First-principles data

Au₂Se (P3̄m1, No. 164) was studied in MACE-MPA-0 (machine-learned potential), where its average volume per atom equals 20.6 Å³ per atom.
Within SevenNet-l3i5 (machine-learned potential), NiZr₆Ge₂ (P6̄2m, No. 189) is found to have a lowest zone-center optical phonon frequency (negative if imaginary) of 94.43 1/cm.
ordered Hf₀.₂Zr₀.₈Zn (P4/mmm, No. 123) (uniaxial strain ε = +1.6% along [100]) was studied in PET-OMat-S (machine-learned potential), where its E_strained − E_unstrained equals 0.670 meV per atom and its σ (uniaxial, tension positive) equals 0.714 GPa.
CsIBr₆ (C2/m, No. 12) was studied in HSE (remark: doubtful: it relaxed to a cell whose proportions differ from the given one's by over 8%), where its E_form equals -0.59 eV/atom.
Within r²SCAN, Pt₇Ge₄ (Imm2, No. 44) is found to have a D(E) averaged from about 0.4 eV below to about 0.4 eV above EF of 0.324 states/eV per atom.
NiCu₂SiSe₄ (Pmn2₁, No. 31) was studied in GGA-PBEsol, where its E_form equals -0.23 eV/atom.
Within SCAN, Ni₂MnHf₂ (Immm, No. 71) is found to have a D(E) averaged from about 0.2 eV below to about 0.2 eV above EF of 0.907 states/eV per atom, a spin polarization P close to the Fermi level of -9.12 % and a maximum local spin moment of 3.560 μ_B.
Fe₂CuSi (Fm3̄m, No. 225) was studied in PBEsol+SOC, where its D(E) averaged from about 0.2 eV below to about 0.2 eV above EF equals 0.962 states/eV per atom, its maximum local spin moment equals 1.182 μ_B and its max. abs. orbital moment on a single atom equals 0.037 μ_B.
Mg₄RbSb₃ (P4/mmm, No. 123) ([001] axis strained by +1%, remaining dimensions unchanged) was studied in mTASK, where its CBM effective mass equals 0.41 m_e.
SnCu₅ (R32, No. 155) was studied in SCAN+rVV10, where its D(E) averaged from about 0.2 eV below to about 0.2 eV above EF equals 0.274 states/eV per atom.
Within r²SCAN, Bi₂NiRuTi₂ (I4̄2d, No. 122) ((001) biaxial strain, ε = +1.6%) is found to have an average volume per atom of 19.7 Å³ per atom.
Pb₆S₂SeTe₃ (C2/m, No. 12) ((001) biaxial strain, ε = +1.5%) was studied in LAK, where its computed min. direct gap equals 1.319 eV.